Relaxed structures from a DFT study of the Se vacancy at the I2 stacking fault on (0001) in CdSe (P63mc)

They can include metastable forms, forms that only their symmetry keeps from distorting, and reference structures, such as a clean host or a free molecule. Many lattices were held, and may come from another functional. Learned potentials proposed many of the starting structures, and made any amorphous part.

A periodic cell with the fault and a point defect at one site (96 Cd and 95 Se atoms), relaxed in r2SCAN:
191
Lattice="13.0401 -7.5287 0 0 15.0574 0 -2.1733 -1.2548 28.355" pbc="T T T"
Se 10.896 -3.699 2.628
Se 4.385 -0.053 2.629
Se 8.692 0 2.621
Se 2.146 3.825 2.628
Se 10.799 3.757 2.628
Se 4.344 7.53 2.621
Se 8.656 7.478 2.629
Se 2.235 11.29 2.629
Se 6.536 -3.774 2.661
Se 6.502 3.755 2.662
Se 0 7.55 2.661
Cd 8.683 -2.474 3.547
Cd 6.554 1.245 3.546
Cd 10.84 1.228 3.546
Cd 4.356 5.056 3.546
Cd 2.198 8.761 3.546
Cd 6.484 8.773 3.545
Cd 4.391 -2.537 3.627
Cd 8.646 4.994 3.626
Cd 0.003 5.075 3.631
Cd 10.314 -5.949 3.755
Cd 2.726 1.576 3.757
Cd -0.005 11.915 3.756
Se 8.695 -2.51 6.202
Se 6.522 1.254 6.202
Se 10.867 1.257 6.201
Se 4.347 5.02 6.201
Se 2.174 8.784 6.202
Se 6.52 8.783 6.201
Se 10.844 -6.264 6.265
Se 4.351 -2.511 6.256
Se 2.195 1.267 6.267
Se 0 5.023 6.258
Se 8.69 5.017 6.256
Se 0.001 12.524 6.267
Cd 6.537 -3.774 7.127
Cd 0 0.001 7.103
Cd 8.696 0 7.115
Cd 6.504 3.755 7.127
Cd 0 7.548 7.128
Cd 4.347 7.529 7.115
Cd 10.855 -3.728 7.164
Cd 4.389 -0.01 7.164
Cd 10.839 3.736 7.165
Cd 2.186 3.804 7.165
Cd 8.651 7.518 7.164
Cd 2.204 11.263 7.163
Se -0.001 0.001 9.743
Se 6.524 -3.768 9.773
Se 10.866 -3.762 9.797
Se 4.353 0 9.797
Se 8.695 -0.002 9.763
Se 2.177 3.769 9.798
Se 6.515 3.761 9.773
Se 10.863 3.762 9.798
Se -0.001 7.534 9.773
Se 4.346 7.531 9.763
Se 8.689 7.526 9.798
Se 2.175 11.291 9.797
Cd 10.87 -6.277 10.669
Cd 4.356 -2.515 10.673
Cd 8.687 -2.504 10.672
Cd 10.864 1.245 10.673
Cd 2.171 1.253 10.664
Cd 6.533 1.257 10.672
Cd 0.001 5.03 10.673
Cd 4.356 5.029 10.673
Cd 8.682 5.013 10.678
Cd 2.175 8.775 10.673
Cd 6.511 8.785 10.673
Cd -0.001 12.553 10.668
Se 10.873 -6.277 13.316
Se 4.347 -2.506 13.32
Se 8.695 -2.512 13.319
Se 2.172 1.254 13.311
Se 6.53 1.258 13.319
Se 10.868 1.254 13.319
Se 0.003 5.018 13.32
Se 4.354 5.026 13.319
Se 8.695 5.02 13.325
Se 2.172 8.786 13.319
Se 6.52 8.785 13.319
Se 0.001 12.555 13.315
Cd 8.698 -5.024 14.195
Cd 2.173 -1.252 14.2
Cd 6.523 -1.253 14.191
Cd 10.868 -1.256 14.192
Cd 0.003 2.508 14.2
Cd 4.349 2.511 14.178
Cd 8.7 2.512 14.206
Cd 2.176 6.276 14.191
Cd 6.526 6.279 14.206
Cd 10.868 6.274 14.204
Cd -0.002 10.044 14.195
Cd 4.347 10.04 14.192
Se 6.523 -1.253 16.845
Se 10.869 -1.255 16.846
Se 4.35 2.511 16.835
Se 2.176 6.275 16.845
Se 4.348 10.04 16.846
Se 8.698 -5.028 16.853
Se 2.167 -1.248 16.856
Se 0.003 2.501 16.856
Se 8.704 2.515 16.861
Se 6.531 6.281 16.861
Se 10.869 6.275 16.861
Se -0.006 10.047 16.852
Cd 6.525 -3.764 17.708
Cd 10.869 -3.764 17.711
Cd -0.005 -0.003 17.748
Cd 4.349 0.003 17.707
Cd 8.696 0 17.712
Cd 2.177 3.764 17.707
Cd 6.52 3.764 17.709
Cd 10.87 3.774 17.75
Cd 0.003 7.533 17.707
Cd 4.348 7.53 17.711
Cd 8.704 7.527 17.75
Cd 2.175 11.295 17.71
Se 6.52 -3.763 20.373
Se 10.868 -3.763 20.377
Se -0.011 -0.006 20.419
Se 4.35 0.002 20.372
Se 8.694 -0.002 20.376
Se 2.177 3.767 20.373
Se 6.519 3.764 20.375
Se 10.867 3.78 20.42
Se 0.001 7.528 20.372
Se 4.345 7.531 20.376
Se 8.707 7.522 20.42
Se 2.175 11.294 20.375
Cd 8.692 -5.01 21.234
Cd 2.183 -1.256 21.231
Cd 6.52 -1.255 21.236
Cd 10.869 -1.253 21.233
Cd 0.004 2.519 21.233
Cd 4.347 2.51 21.233
Cd 8.687 2.505 21.232
Cd 2.173 6.275 21.236
Cd 6.512 6.272 21.232
Cd 0.007 10.033 21.232
Cd 4.349 10.04 21.232
Cd 10.868 6.276 21.326
Se 8.693 -4.995 23.909
Se 2.194 -1.266 23.906
Se 6.52 -1.255 23.908
Se 10.867 -1.249 23.904
Se 0.001 2.534 23.908
Se 4.341 2.506 23.903
Se 8.672 2.497 23.908
Se 2.173 6.274 23.907
Se 6.498 6.263 23.907
Se 0.02 10.026 23.906
Se 4.352 10.036 23.903
Se 10.866 6.274 24.036
Cd 0.065 0.037 24.744
Cd 10.866 3.689 24.744
Cd 8.628 7.565 24.744
Cd 6.51 -3.758 24.772
Cd 10.867 -3.748 24.771
Cd 4.357 0.005 24.771
Cd 8.693 -0.012 24.772
Cd 2.183 3.771 24.772
Cd 6.506 3.757 24.771
Cd 0.001 7.518 24.771
Cd 4.335 7.535 24.771
Cd 2.186 11.285 24.771
Se 6.507 -3.762 27.447
Se 10.867 -3.744 27.448
Se 4.357 0.012 27.446
Se 8.699 -0.011 27.447
Se 2.187 3.767 27.447
Se 6.502 3.755 27.449
Se -0.004 7.517 27.446
Se 4.338 7.54 27.447
Se 2.191 11.284 27.449
Se 0.067 0.039 27.454
Se 10.868 3.691 27.454
Cd 10.869 6.275 27.518
Se 8.63 7.566 27.454
Cd 4.356 -5.024 28.348
Cd 8.693 -4.97 28.301
Cd 2.219 -1.278 28.302
Cd 6.52 -1.255 28.305
Cd 4.337 2.504 28.35
Cd 8.651 2.486 28.299
Cd 0 2.561 28.299
Cd -2.172 6.286 28.347
Cd 2.173 6.275 28.305
Cd 6.477 6.25 28.301
Cd 0.043 10.014 28.303

A periodic cell with the fault and a point defect at one site (96 Cd and 95 Se atoms), relaxed in r2SCAN:
191
Lattice="13.0401 -7.5287 0 0 15.0574 0 -2.1733 -1.2548 28.355" pbc="T T T"
Cd 8.732 0.011 0.003
Cd 13.017 0.025 0
Cd 10.861 3.73 -0.001
Cd 8.662 7.541 -0.001
Cd 4.376 7.557 0.003
Cd 6.529 11.261 0
Cd 10.822 -3.733 0.081
Cd 6.572 3.793 0.082
Cd 2.176 11.238 0.081
Cd 4.894 -0.313 0.208
Cd 2.177 4.395 0.206
Cd 12.495 7.214 0.203
Se 6.517 -3.765 2.655
Se 10.861 -3.764 2.709
Se -0.024 -0.013 2.717
Se 4.365 -0.012 2.72
Se 8.692 -0.001 2.658
Se 2.172 3.787 2.719
Se 6.522 3.766 2.711
Se 10.866 3.762 2.655
Se -0.002 7.526 2.655
Se 4.346 7.527 2.658
Se 8.691 7.529 2.655
Se 2.171 11.288 2.71
Cd 10.824 -6.266 3.615
Cd 4.356 -2.55 3.615
Cd 8.675 -2.503 3.58
Cd 2.17 1.253 3.554
Cd 6.558 1.263 3.616
Cd 10.866 1.254 3.568
Cd -0.031 5.047 3.615
Cd 4.373 5.048 3.616
Cd 8.708 5.028 3.578
Cd 2.17 8.764 3.579
Cd 6.519 8.783 3.569
Cd -0.015 12.508 3.614
Se 10.861 -6.274 6.249
Se 4.344 -2.514 6.249
Se 8.685 -2.509 6.226
Se 2.169 1.252 6.195
Se 10.866 1.254 6.217
Se -0.005 5.019 6.249
Se 8.699 5.022 6.224
Se 2.17 8.776 6.225
Se 6.52 8.783 6.217
Se -0.003 12.544 6.249
Se 6.52 1.255 6.25
Se 4.346 5.019 6.25
Cd 6.522 -3.772 7.129
Cd 10.853 -3.761 7.13
Cd 0.001 0.001 7.125
Cd 4.338 0.001 7.123
Cd 8.701 -0.004 7.123
Cd 2.17 3.756 7.123
Cd 6.531 3.771 7.127
Cd 10.859 3.757 7.129
Cd -0.005 7.534 7.129
Cd 4.347 7.537 7.123
Cd 8.683 7.525 7.13
Cd 2.17 11.28 7.129
Se 6.51 -3.765 9.777
Se 10.86 -3.771 9.778
Se -0.002 -0.002 9.773
Se 4.335 0 9.771
Se 8.692 -0.005 9.77
Se 2.168 3.753 9.771
Se 6.525 3.767 9.775
Se 10.864 3.761 9.777
Se -0.005 7.519 9.776
Se 4.343 7.529 9.77
Se 8.69 7.527 9.778
Se 2.165 11.29 9.777
Cd 8.687 -2.514 10.648
Cd 6.516 1.252 10.635
Cd 10.864 1.25 10.649
Cd 4.343 5.015 10.635
Cd 2.168 8.779 10.648
Cd 6.516 8.782 10.65
Cd 10.865 -6.279 10.659
Cd 4.336 -2.509 10.656
Cd 2.166 1.249 10.668
Cd -0.004 5.008 10.655
Cd 8.697 5.02 10.664
Cd -0.005 12.548 10.658
Se 10.87 -6.278 13.315
Se 4.334 -2.502 13.311
Se 8.691 -2.511 13.301
Se 2.169 1.251 13.32
Se 6.52 1.254 13.29
Se 10.867 1.251 13.301
Se 0.001 5.003 13.311
Se 4.347 5.017 13.29
Se 8.705 5.025 13.317
Se 2.172 8.78 13.3
Se 6.518 8.784 13.302
Se -0.001 12.551 13.314
Cd 8.692 -5.02 14.165
Cd 2.164 -1.253 14.206
Cd 6.517 -1.254 14.16
Cd 10.868 -1.26 14.161
Cd -0.002 2.499 14.205
Cd 4.35 2.51 14.16
Cd 8.691 2.507 14.159
Cd 2.174 6.269 14.16
Cd 6.518 6.271 14.16
Cd 10.875 6.278 14.206
Cd 0 10.036 14.163
Cd 4.344 10.04 14.161
Se 8.695 -5.017 16.828
Se 6.525 -1.253 16.824
Se 10.87 -1.253 16.825
Se 4.353 2.512 16.824
Se 8.695 2.507 16.823
Se 2.179 6.275 16.824
Se 6.52 6.274 16.824
Se 0.003 10.036 16.827
Se 4.351 10.038 16.825
Se 2.165 -1.247 16.873
Se 0.004 2.496 16.873
Se 10.882 6.281 16.874
Cd 6.521 -3.762 17.686
Cd 10.863 -3.758 17.689
Cd 4.359 0.005 17.687
Cd 8.697 0 17.69
Cd 2.185 3.77 17.687
Cd 6.526 3.766 17.686
Cd 10.867 3.755 17.686
Cd 0.004 7.526 17.686
Cd 4.35 7.53 17.69
Cd 8.687 7.532 17.687
Cd 2.178 11.285 17.688
Cd 0.003 0 17.784
Se 6.517 -3.759 20.358
Se 10.85 -3.75 20.364
Se 4.372 0.014 20.363
Se 8.697 0.001 20.362
Se 10.87 3.741 20.362
Se 2.199 3.779 20.362
Se 6.53 3.769 20.358
Se 0.004 7.523 20.358
Se 4.35 7.53 20.362
Se 8.675 7.542 20.363
Se 2.178 11.271 20.363
Se 0.004 0.002 20.494
Cd 8.683 -5.009 21.226
Cd 2.243 -1.29 21.201
Cd 6.534 -1.258 21.227
Cd 10.869 -1.241 21.227
Cd 4.365 2.52 21.226
Cd 8.687 2.503 21.226
Cd 0.005 2.587 21.201
Cd 10.804 6.237 21.199
Cd 2.178 6.288 21.227
Cd 6.513 6.271 21.227
Cd 0.004 10.023 21.226
Cd 4.36 10.033 21.227
Se 8.677 -5.008 23.903
Se 2.24 -1.291 23.911
Se 6.529 -1.264 23.902
Se 10.873 -1.241 23.902
Se 4.366 2.521 23.903
Se 8.681 2.506 23.902
Se 0.003 2.587 23.91
Se 10.803 6.237 23.909
Se 2.17 6.287 23.902
Se 6.513 6.265 23.902
Se 0.002 10.019 23.903
Se 4.361 10.036 23.902
Cd 0.002 0.001 23.966
Cd 6.511 -3.758 24.802
Cd 10.825 -3.738 24.756
Cd 4.392 0.027 24.759
Cd 8.694 -0.001 24.761
Cd 10.867 3.715 24.754
Cd 2.22 3.791 24.758
Cd 6.532 3.771 24.801
Cd 0.001 7.518 24.802
Cd 4.348 7.529 24.761
Cd 8.652 7.554 24.756
Cd 2.176 11.244 24.756
Se 10.805 -3.758 27.438
Se 8.697 0 27.431
Se 4.388 0.054 27.441
Se 10.897 3.704 27.437
Se 2.243 3.774 27.44
Se 4.35 7.531 27.431
Se 8.657 7.586 27.439
Se 2.147 11.236 27.438
Se 6.504 -3.752 27.47
Se 6.542 3.777 27.469
Se 0.003 7.508 27.47
